{"compound": "NbI₅", "space_group": "P1̄", "method": "r2SCAN+rVV10", "crystal density [g/cm³]": 5.23, "energy relative to competing phases [meV/atom]": -47, "atomization energy per atom [eV per atom]": 2.87, "observed": "NbI5 (monoclinic, P21/c): density 5.29 g/cm³ (single crystal)"}
{"compound": "BaSrFe₂O₅", "space_group": "C2", "method": "r2SCAN+rVV10", "crystal density [g/cm³]": 5.09, "energy relative to competing phases [meV/atom]": 50, "atomization energy per atom [eV per atom]": 5.51}
{"compound": "MoOF₂", "space_group": "Imma", "method": "r2SCAN+U", "crystal density [g/cm³]": 3.81, "energy relative to competing phases [meV/atom]": 169}
{"compound": "CsBiO₂", "space_group": "Pbcm", "method": "r2SCAN+rVV10", "crystal density [g/cm³]": 6.50, "energy relative to competing phases [meV/atom]": 43, "atomization energy per atom [eV per atom]": 3.72}
{"compound": "Li₂BaS₂", "space_group": "I4/mmm", "system": "spin-restricted", "method": "GGA-PBE", "crystal density [g/cm³]": 3.50, "atomization energy per atom [eV per atom]": 3.88}
{"compound": "Ba₂Sb", "space_group": "I422", "method": "r²SCAN", "crystal density [g/cm³]": 4.99, "energy relative to competing phases [meV/atom]": 97, "atomization energy per atom [eV per atom]": 3.22, "electronic density of states at the Fermi level N(E_F) [per eV per atom]": 0.49, "observed": "Ba2Sb (La2Sb type, I4/mmm): density 5.23 g/cm³ (X-ray diffraction)"}
{"compound": "MnP₂", "space_group": "Pnnm", "method": "GGA-PBE", "crystal density [g/cm³]": 4.84, "atomization energy per atom [eV per atom]": 4.08, "electronic density of states at the Fermi level N(E_F) [per eV per atom]": 0.43}
{"compound": "Ca2HgAs2", "space_group": "I4/mmm", "method": "r²SCAN", "crystal density [g/cm³]": 4.84, "energy relative to competing phases [meV/atom]": 73, "atomization energy per atom [eV per atom]": 3.03}